First-principles data

Sr3Ti2HfO9 [P4/mmm] by SevenNet-l3i5 (machine-learned potential) => volume per atom 13 Å^3/atom
B2 AlCo by PET-OMat-S (machine-learned potential) => volume per atom 12 Å^3/atom
bulk Janus 3R-MoSSe, +2% [11-20] uniaxial strain by PBE+D3(BJ) (remark: doubtful) => effective mass of electrons 0.63 mₑ
ordered AlP0.5As0.25Sb0.25 [Pmm2], +3% uniaxial deformation along [001], cell otherwise fixed by SevenNet-0 (machine-learned potential) => lowest optical phonon frequency at Γ (imaginary shown as negative) 74.92 cm⁻¹